Calculated properties

We ran r2SCAN on Be on In's site next to a vacancy of P in zinc-blende InP (space group F-43m) (charge +2, C3v symmetry, local vibrational mode: the highest of 4 found about its light atoms, 2-fold degenerate) (remark: the defect has a further local mode, which wasn't calculated; further local modes may be missing) and found that its fractional contribution of the defect's beryllium atom to the kinetic energy of the mode is 0.82, its largest single-atom fractional contribution to the mode kinetic energy among the 3 P neighbors 2.16 Å away from the Be of the defect is 0.06, its fraction of the mode's kinetic energy on a P atom 2.16 Å from the defect's Be atom (2nd largest fraction among 3 such atoms) is 0.06 and its 3rd largest fractional contribution to the mode kinetic energy among the 3 P neighbors 2.16 Å away from the Be of the defect is 0.06.
When a recoiling Al atom in AlAs (space group F-43m) (bonded to 4 As, 144-atom cell at 0 K, kicked about 3° off [111], 3° from pointing at a bonded neighbour, on a line that passes 0.1 Å from the As atom 2.5 Å ahead) is calculated with r²SCAN molecular dynamics, the maximum excursion d_max of the primary knock-on atom (PKA) following a recoil of 20.6 eV is 3.31 Å, the maximum excursion d_max of the primary knock-on atom (PKA) following a recoil of 22.6 eV is 3.72 Å and the maximum excursion d_max of the primary knock-on atom (PKA) following a recoil of 24.8 eV is 5.28 Å.
When a single Au adatom on bare CoSi2(111), ending in a Si-Co-Si trilayer is calculated with r²SCAN+rVV10, the nearest-neighbor Si distance at the lowest-energy site is 2.48 Å, the zad − z_top(clean) at the lowest-energy site is 1.05 Å, the net Bader charge at the lowest-energy adsorption site is -0.56 e and the magnitude of the adatom's Hirshfeld magnetic moment (spin only) at the lowest-energy site is 0.00 μ_B.
We ran PBEsol on HSE06 geometries on Y replacing Hf neighboring B replacing Si in HfSiO4 (space group I41/amd, tetragonal) (charge state -1, total spin 1/2, point group approx. Cs) and found that its total spin population on the B atoms is -0.01 electrons, its total spin population on the Hf atoms is 0.01 electrons, its total spin population on the O atoms is 0.99 electrons, its total spin population on the Si atoms is 0.00 electrons and its total spin population on the Y atoms is 0.01 electrons.
We ran HSE06 on Ni replacing Y in cubic Y2O3 (space group Ia-3, cubic) (charge -2, spin 1/2, on the Y site with 6 O at a mean 2.28 Å, about C1 symmetry, nucleus: Ni with 3 O at 2.01 to 2.06 Å, part of the defect and with the most spin) (remark: transition-metal guests' couplings missed their lab check; much of the isotropic part may be the PAW potential's error; the orbital term is left out, and may be large) and found that its principal component of A(⁶¹Ni) with the smallest absolute value is 51.4 MHz, its principal component of A(⁶¹Ni) with the second-largest absolute value is 101 MHz, its largest-magnitude eigenvalue of the nickel-61 hyperfine coupling tensor is 297 MHz and its ⁶¹Ni core-polarisation contact hyperfine term is 101 MHz.
When the reactant complex (RC) for the ligand-exchange reaction ScHCl2 + AlH3 → ScH2Cl + AlH2Cl in the gas phase (singlet state) is calculated with ωB97X-D3(BJ), the Al–Cl distance (bond formed in the reaction) is 4.39 Å and the Mayer bond order of the Al–Cl bond formed in the reaction is 0.00.
When Ag replacing Si in 4H-SiC (space group P63mc, hexagonal) (4H polytype, charge +1, spin 1, on the hexagonal site of Si, about C1 symmetry, nucleus: C with 4 Si at 1.87 to 1.89 Å, 2.9 Å from the atom with the most spin) is calculated with HSE06, the principal ¹³C hyperfine coupling constant of smallest magnitude is 5.13 MHz, the ¹³C hyperfine tensor eigenvalue with the second-largest absolute value is 5.23 MHz, the largest-magnitude principal value of the ¹³C hyperfine tensor is 12.3 MHz and the core-polarization correction to the ¹³C Fermi-contact hyperfine coupling is -2.42 MHz.
When C on O's site next to interstitial Cu in monoclinic HfO2 (space group P21/c) (charge 0, spin 1/2, on the O site with 4 Hf at a mean 2.20 Å, about C1 symmetry, nucleus: Hf with 6 O at 2.04 to 2.25 Å and 1 C at 2.33 Å, 2.33 Å from the atom with the most spin) is calculated with PBEsol on HSE06 geometries, the spin density integrated over the atom's Voronoi cell is 0.072 electrons.
We ran HSE06 on an O interstitial near where Al2O3 meets the (0001) face of GaN (5.1 Å into a-Al2O3 from interface 2, N-face GaN(000-1)/a-Al2O3, bonded to 2 Al + 1 O for q = 0, to 3 Al for q = -2) (remark: one site in one model; this method missed its lab check; includes rebonding) and found that its ΔQ = (Σ mi ΔR_i²)^½ between charge states 0 and -2 is 7.7 amu^½ Å.
We ran r²SCAN on HSE06 geometries on Ni on Ti's site in tetragonal SrTiO3 (space group I4/mcm) (charge -1, spin 1/2, about C1 symmetry, nucleus: O with 1 Ni at 1.91 Å, 1 Ti at 1.99 Å and 4 Sr at 2.62 to 2.80 Å, 1.91 Å from the atom with the most spin) (remark: some of the distortion may be the host's own) and found that its ¹⁷O NQCC is -6.22 MHz and its spin density integrated over the atom's Voronoi cell is -0.026 electrons.
When a Ga atom (neighbours O at 1.86, 1.87 and 2.06 Å; nearest metal Ga at 3.01 Å; 1.84 Å from the defect) with the most spin in its sphere at an O vacancy holding one H (charge 0; as H on metal; the missing O was bonded to 2 Ga and 1 Zn; nearest metals Ga at 1.8 Å, Ga at 1.8 Å, Ga at 3.5 Å, Zn at 3.6 Å and Zn at 3.6 Å) in amorphous ternary oxide containing gallium and zinc in a mole ratio of 1 to 1 is calculated with LAK on r²SCAN geometries (remark: a learned potential made the glass; this form is never the stable one in HSE06), the s-projected atomic spin population (PAW sphere) is 0.223 electrons, the p-orbital spin population in the atom's PAW sphere is 0.112 electrons and the d-orbital spin population in the atom's PAW sphere is -0.004 electrons.
We ran r2SCAN on GaSb (space group F-43m, cubic) ([111] tensile test under a steady hydrostatic tensile preload of 2 GPa, otherwise free to deform, stress and strain zeroed after preloading) and found that its true stress at 1% elongation is 0.89 GPa, its true stress at 2.5% elongation is 2.21 GPa, its true stress at 5% elongation is 4.14 GPa, its true stress at 7.5% elongation is 5.72 GPa, its true stress at 10% elongation is 6.84 GPa and its true stress at 12.5% elongation is 7.50 GPa.